First-principles data

r2SCAN+rVV10 gives the reaction Ti-O + CH3OH → Ti-OCH3 + H-O of one molecule with one Ti-O bond in a-TiO$_2$ (for one 1.97 Å Ti–O linkage taken as typical, its target Ti having 6 bonds to O and its leaving O bridging 3 Ti at 102° and 145° to the linkage, with the molecule at the site before reaction) (remark: a learned potential made the glass; other bonds change too) a Bader effective charge of the Ti being attacked of 2.36 e, an AIM charge on the departing oxygen atom of -1.14 e, a net Bader charge on the reacting molecule's O of -1.23 e and a Bader charge on the transferred H atom of 0.65 e.